First-principles data

lithium silver iridium fluoride LiAg<sub>2</sub>IrF<sub>8</sub> (P2/m) | r²SCAN+rVV10 | field gradient Vzz (Ir) -30.5 ×10²¹ V/m² | field gradient's asymmetry (Ir) 0.19 | quadrupole coupling size (Ir) 601 MHz | highest NQR line (Ir) 302 MHz
Y2Cu3AuGe4 (P-4m2) | DFT-r2SCAN | field gradient Vzz (Au) -4.85 ×10²¹ V/m² | field gradient's asymmetry (Au) 0.00 | quadrupole coupling size (Au) 64.2 MHz | highest NQR line (Au) 32.1 MHz
Nb-Pt-Cu compound NbPt<sub>2</sub>Cu (P4/mmm) | DFT-r2SCAN | field gradient Vzz (Nb) -1.07 ×10²¹ V/m² | quadrupole coupling size (Nb) 8.31 MHz | highest NQR line (Nb) 1.39 MHz | field gradient Vzz (Pt) 4.61 ×10²¹ V/m² | field gradient's asymmetry (Pt) 0.00
calcium gold germanide Ca<sub>3</sub>Au<sub>2</sub>Ge<sub>3</sub> (Cmcm) | DFT-r2SCAN | field gradient Vzz (Au) 29.6 ×10²¹ V/m² | field gradient's asymmetry (Au) 0.26 | quadrupole coupling size (Au) 392 MHz | highest NQR line (Au) 198 MHz
Yb-Pt-Zn compound YbPtZn (Pnma) | DFT-r2SCAN | field gradient Vzz (Pt) 16.6 ×10²¹ V/m² | field gradient's asymmetry (Pt) 0.71
Fe-Ni-Pd-Pt compound Fe<sub>4</sub>NiPd<sub>2</sub>Pt<sub>2</sub> (C2/m) | DFT-r2SCAN | field gradient Vzz (Pt) -5.67 ×10²¹ V/m² | field gradient's asymmetry (Pt) 0.79
Rh-Pd-Pt compound RhPd<sub>3</sub>Pt<sub>3</sub> (R-3) | DFT-r2SCAN | field gradient Vzz (Pt) -1.72 ×10²¹ V/m² | field gradient's asymmetry (Pt) 0.31
rubidium mercury zinc chloride Rb<sub>2</sub>HgZn<sub>2</sub>Cl<sub>6</sub> (P-1) | r²SCAN+rVV10 | field gradient Vzz (Hg) -5.51 ×10²¹ V/m² | field gradient's asymmetry (Hg) 0.84
Mg2IrIn (I-4m2) | DFT-r2SCAN | field gradient Vzz (Ir) -9.62 ×10²¹ V/m² | field gradient's asymmetry (Ir) 0.00 | quadrupole coupling size (Ir) 190 MHz | highest NQR line (Ir) 94.9 MHz
Pt4Au (Immm) | DFT-r2SCAN | field gradient Vzz (Au) 1.14 ×10²¹ V/m² | field gradient's asymmetry (Au) 0.64 | quadrupole coupling size (Au) 15.1 MHz | highest NQR line (Au) 8.04 MHz
BiZn2IrO8 (Cmmm) | DFT-r2SCAN | field gradient Vzz (Ir) -14.6 ×10²¹ V/m² | field gradient's asymmetry (Ir) 0.94 | quadrupole coupling size (Ir) 289 MHz | highest NQR line (Ir) 164 MHz
Nb-Pt-Ga compound Nb<sub>12</sub>PtGa<sub>3</sub> (Pmmm) | DFT-r2SCAN | field gradient Vzz (Pt) -2.23 ×10²¹ V/m² | field gradient's asymmetry (Pt) 0.83
Zr-Mn-Pt compound ZrMnPt<sub>2</sub> (I4/mmm) | DFT-r2SCAN | field gradient Vzz (Pt) -10.7 ×10²¹ V/m² | field gradient's asymmetry (Pt) 0.00
YPd3Au3 (R-3) | DFT-r2SCAN | field gradient Vzz (Au) 12.3 ×10²¹ V/m² | field gradient's asymmetry (Au) 0.47 | quadrupole coupling size (Au) 163 MHz | highest NQR line (Au) 84.6 MHz
Sr-Fe-Ir compound Sr<sub>2</sub>FeIr<sub>2</sub> (Immm) | DFT-r2SCAN | field gradient Vzz (Ir) -22.0 ×10²¹ V/m² | field gradient's asymmetry (Ir) 0.72 | quadrupole coupling size (Ir) 433 MHz | highest NQR line (Ir) 235 MHz
rhombohedral La₂ZnIrO₆ (No. 148) | DFT-r2SCAN | field gradient Vzz (Ir) -26.4 ×10²¹ V/m² | field gradient's asymmetry (Ir) 0.76 | quadrupole coupling size (Ir) 520 MHz | highest NQR line (Ir) 284 MHz
Ti<sub>2</sub>IrPtCu<sub>2</sub>In<sub>2</sub> (P-4m2) | DFT-r2SCAN | field gradient Vzz (Ir) 1.09 ×10²¹ V/m² | field gradient's asymmetry (Ir) 0.00
trigonal AuRhTeO₆ (No. 163) | DFT-r2SCAN | field gradient Vzz (Au) 0.23 ×10²¹ V/m² | field gradient's asymmetry (Au) 0.00 | quadrupole coupling size (Au) 3.10 MHz | highest NQR line (Au) 1.55 MHz
La-Pt-Sn compound LaPtSn<sub>3</sub> (Cmmm) | DFT-r2SCAN | field gradient Vzz (Pt) -6.85 ×10²¹ V/m² | field gradient's asymmetry (Pt) 0.34
rubidium silver mercury bromide RbAgHg<sub>2</sub>Br<sub>6</sub> (C2/c) | r²SCAN+rVV10 | field gradient Vzz (Hg) -9.10 ×10²¹ V/m² | field gradient's asymmetry (Hg) 0.97 | quadrupole coupling size (Hg) 85.1 MHz | highest NQR line (Hg) 48.8 MHz
Ca2AuGa3 (Cm) | DFT-r2SCAN | field gradient Vzz (Au) 21.0 ×10²¹ V/m² | field gradient's asymmetry (Au) 0.13 | quadrupole coupling size (Au) 278 MHz | highest NQR line (Au) 139 MHz
Hf2IrGa2 (P4/mnc) | DFT-r2SCAN | field gradient Vzz (Ir) 5.31 ×10²¹ V/m² | field gradient's asymmetry (Ir) 0.00
Hg3ZrSe2F6 (P-3m1) | DFT-r2SCAN | field gradient Vzz (Hg) -57.4 ×10²¹ V/m² | field gradient's asymmetry (Hg) 0.20 | quadrupole coupling size (Hg) 537 MHz | highest NQR line (Hg) 270 MHz
Ti5VAu2 (P-4m2) | DFT-r2SCAN | field gradient Vzz (Au) 3.79 ×10²¹ V/m² | field gradient's asymmetry (Au) 0.33